DFT results

When a (10-12) slab of hexagonal ErPt3Ga2 (space group P63/mmc, no. 194) is calculated with r²SCAN, the workfunction is 3.77 eV.
We ran r²SCAN+rVV10 on a (110) slab of pyrite-type rhodium ditelluride and found that its workfunction is 4.86 eV.
We ran r²SCAN on a (001) slab of tetragonal Ba2Nb7O10 (space group I4/mmm, no. 139) and found that its workfunction is 1.09 eV.
When a (100) slab of tetragonal ZrTl2 (space group P4/mmm, no. 123) is calculated with r²SCAN, the workfunction is 4.02 eV.
When a (102) slab of tetragonal niobium dioxide (space group I41/amd, no. 141) is calculated with r²SCAN, the workfunction is 3.14 eV.
We ran r²SCAN on a (100) slab of tetragonal Fe7Al (space group I4/mmm, no. 139) and found that its workfunction is 4.77 eV.
We ran r²SCAN+rVV10 on a (010) slab of orthorhombic Pb8Bi9Te9 (space group Amm2, no. 38) and found that its workfunction is 3.64 eV.
We ran r²SCAN on a (012) slab of orthorhombic WFeSi (space group Pnma, no. 62) and found that its workfunction is 4.53 eV.
When a (100) slab of tetragonal V6TcRu (space group I4/mmm, no. 139) is calculated with r²SCAN, the workfunction is 4.70 eV.
We ran r²SCAN on a (100) slab of monoclinic AcCoAl (space group C2/m, no. 12) (no spin) and found that its workfunction is 2.85 eV.
When a (110) slab of B2 MgRh is calculated with r²SCAN, the workfunction is 4.32 eV.
We ran r²SCAN on a (110) slab of tetragonal Ta4Co3Au2 (space group I4/mmm, no. 139) and found that its workfunction is 4.49 eV.